Simulation summary

Calculations on the recoil ejection of Hf from the surface of S-for-O substituted monoclinic HfO2(-111) at 0.8 atoms/nm², from an initially bare slab (kick along the outward normal to the Hf atom, which has 5 Hf-O and 1 Hf-S bonds to the surface and lies 1.13 Å below the highest atom, 1.31 nm² cell at 0 K) with r2SCAN molecular dynamics (remark: not checked against measurements) yield an estimated residual outward kinetic energy of HfOS after escape, for a recoil energy of 17.93 eV of 0.49 eV, an estimated residual outward kinetic energy of HfOS after escape, for a recoil energy of 22.07 eV of 3.55 eV and an estimated residual outward kinetic energy of HfOS after escape, for a recoil energy of 33.16 eV of 11.72 eV.